H segregant at the N-terminated Ir(111)/WC-type TaN(0001) coincidence interface, A = 1.02 nm² per solute, coincidence lattice of 16:13 surface meshes, azimuthal rotation 13.9°, TaN strained by 2.7% and 2.7% by r²SCAN (remark: not checked against measurements; an idealized interface, with no sites tried inside the TaN; the fracture surfaces are metastable) → free-surface segregation energy (interstitial, bulk Ir reference, solute on the TaN fracture face, negative = binding) -2.34 eV